First-principles data

Hf₂ScPo₃Te₃ (P3̄1m) was studied in r2SCAN+rVV10, where its mass density equals 8.18 g cm⁻³, its cohesive energy per atom equals 4.50 eV atom⁻¹ and its DOS(EF) equals 0.244 per eV per atom. Within r2SCAN+rVV10, InBaCsSe₃ (Cmcm) is found to have a mass density of 4.59 g cm⁻³, an energy above the convex hull of competing phases of 67 meV per atom and a cohesive energy per atom of 3.80 eV atom⁻¹. YRh6P4 (P-6) was studied in DFT (r2SCAN), where its mass density equals 8.76 g cm⁻³, its cohesive energy per atom equals 5.56 eV atom⁻¹ and its DOS(EF) equals 0.389 per eV per atom. Within r2SCAN+rVV10, YPd2Sn (Fm-3m) is found to have a mass density of 9.20 g cm⁻³, an energy above the convex hull of competing phases of 20 meV per atom, a cohesive energy per atom of 5.08 eV atom⁻¹ and a DOS(EF) of 0.45 per eV per atom. Within r2SCAN+rVV10, CsZn2AlS4 (Ima2) is found to have a mass density of 3.13 g cm⁻³, an energy above the convex hull of competing phases of 83 meV per atom and a cohesive energy per atom of 3.71 eV atom⁻¹. Within DFT (r2SCAN), AlTi₂Zr (Cmcm) is found to have a mass density of 4.88 g cm⁻³, an energy above the convex hull of competing phases of 23 meV per atom, a cohesive energy per atom of 4.94 eV atom⁻¹ and a DOS(EF) of 0.44 per eV per atom. Within DFT (PBE), Rb3Ba5Au10Sn2 (R-3m) is found to have a mass density of 7.17 g cm⁻³, an energy above the convex hull of competing phases of 18 meV per atom, a cohesive energy per atom of 3.04 eV atom⁻¹ and a DOS(EF) of 0.56 per eV per atom. TiP (P63/mmc) was studied in DFT (PBEsol), where its mass density equals 4.37 g cm⁻³ and its DOS(EF) equals 0.36 per eV per atom. Experimentally, it has a density of 4.08 g/cm³ (hexagonal, 298 K). SrHfO3 (Pnma) was studied in DFT (r2SCAN), where its mass density equals 7.64 g cm⁻³, its energy above the convex hull of competing phases equals -49 meV per atom and its cohesive energy per atom equals 6.99 eV atom⁻¹. Measurements on SrHfO3 (Pnma) find a density of 7.6 g/cm³ (orthorhombic perovskite). zinc-blende copper(I) bromide was studied in r2SCAN+D4, where its mass density equals 5.35 g cm⁻³. Experiment gives CuBr (F-43m) a density of 5.169 g/cm³ (zincblende, single crystal, 300 K, X-ray density). Within DFT (r2SCAN), Ta₃Sr₂K₂O₁₀ (I4/mmm) is found to have a mass density of 6.93 g cm⁻³, an energy above the convex hull of competing phases of 28 meV per atom, a cohesive energy per atom of 6.42 eV atom⁻¹ and a DOS(EF) of 0.22 per eV per atom. TcCuO₄ (P4̄3m) was studied in r2SCAN+rVV10, where its mass density equals 4.93 g cm⁻³ and its cohesive energy per atom equals 4.97 eV atom⁻¹. Within DFT (r2SCAN), Al₂B₃ (R3̄m) is found to have a mass density of 3.09 g cm⁻³, a cohesive energy per atom of 5.17 eV atom⁻¹ and a DOS(EF) of 0.163 per eV per atom. potassium hexachloroplumbate (Fm3̄m) was studied in r2SCAN+rVV10, where its mass density equals 3.29 g cm⁻³, its energy above the convex hull of competing phases equals 15 meV per atom and its cohesive energy per atom equals 3.01 eV atom⁻¹. Within r2SCAN+rVV10, SnCs₂BrF₅ (I4mm) is found to have a mass density of 4.62 g cm⁻³, an energy above the convex hull of competing phases of 50 meV per atom and a cohesive energy per atom of 3.97 eV atom⁻¹. CsPb4LaF12 (C2) was studied in DFT (r2SCAN), where its mass density equals 6.78 g cm⁻³, its energy above the convex hull of competing phases equals 28 meV per atom and its cohesive energy per atom equals 4.47 eV atom⁻¹.